First-principles data

Crystal & Symmetry & Case & Method & Result \\
\hline
MnFe4Ga & P-1 & (010) facet & RPBE & ΔE_O (RPBE) -0.579 eV \\
Sr3Ni2Al9 & Immm & - & r²SCAN+rVV10 & calculated band gap 0.00 eV \\
CaCu4P2 & P42/mnm & - & DFT (r2SCAN) & elongation of the Wulff shape 1; flatness of the Wulff construction 1.08; weighted surface energy γ̄ (Wulff shape) 1.04 J/m²; formation energy at a particle size of 5 nm -0.398 eV per atom; sphericity of the Wulff shape 0.95; relative area of the {001} form in the equilibrium morphology 2.1 % \\
Sc6In2N & Fm-3m & - & DFT-PBEsol & D_calc 4.83 g cm⁻³; formation energy ΔE_cp relative to the most competing phases 20 meV per atom; Fermi-level density of states 0.84 per eV per atom \\